YPd6Zn [P4/mmm] | r²SCAN | average Bader volume per Y atom: 13.0 Å3 | average Bader volume per Pd atom: 17.1 Å3 | average Bader volume per Zn atom: 11.5 Å3
trigonal BaYIO₆ [No. 149] | r²SCAN | calculated band gap: 3.03 eV
tetragonal UPt₂Si₂ [No. 129] | r²SCAN | incompressibility: 168 GPa
tetragonal La₂Ir₄GeSb₃ [No. 115] | r²SCAN | single-crystal elastic constant C11: 204 GPa | single-crystal elastic constant C12: 95.4 GPa | single-crystal elastic constant C13: 131 GPa | single-crystal elastic constant C33: 218 GPa | single-crystal elastic constant C44: 54.6 GPa | single-crystal elastic constant C66: 35.9 GPa
orthorhombic Mg₁₄MnAl [No. 38] | r²SCAN | abs(CQ) for Al: 1.30 MHz | Al NQR frequency ν_NQR (highest line): 0.381 MHz
rhombohedral BaSr₂Mg₂In₂ [No. 166] | r²SCAN | density of electronic states at εF: 0.31 per eV per atom
monoclinic CsTl₂CeCl₆ [No. 14] | r²SCAN+U | opposite-spin valence band edge below the VBM: 1.42 eV | CBM offset between the two spin channels: 0.81 eV
orthorhombic Zr₄Fe₃Rh [No. 47] | r²SCAN | normalized volume derivative of the magnetic moment, (V/M)(dM/dV): 3.60 | modulus of hydrostatic compression: 116 GPa